DFT results

DFT-PBE gives monoclinic trivanadium tetrasulfide (V$_3$S$_4$) (C2/m, No. 12) (spins alternating (010) planes) a mass per unit volume of 4.280 g/cm3 and a mean NN distance of 2.361 Å.